Calculations on a neutral S monovacancy in spinel Y₂ZnS₄ with r²SCAN (remark: unsure) yield a change of the net moment by a vacancy of 0.00 μB.

With r²SCAN, we obtain for the cadmium beryllium molybdenum oxide Cd₁₆Be₇MoO₂₄ (space group Pm) (remark: the magnetic order is undecided) a largest atomic moment of 0.92 μB, a magnetisation of 0.04 T, a size of the spin polarisation at Fermi level of 1 % and a lead of parallel spins over the best other order of 0.0 meV per magnetic atom.

Calculations on the sodium neptunium oxide Na₅Np₃O₁₂ (space group P6̄2m) with r²SCAN yield an elongation of the equilibrium shape of 2.25, a flatness of the equilibrium shape of 1, a share of the equilibrium shape on its main form of face of 50 %, a mean surface energy of the equilibrium shape of 0.45 J/m², a formation energy of a 5 nm particle of -2.570 eV per atom and a sphericity of the equilibrium shape of 0.87.

With r²SCAN, we obtain for the (110) surface of Co2Al (space group P4/mmm) a work function of 4.82 eV.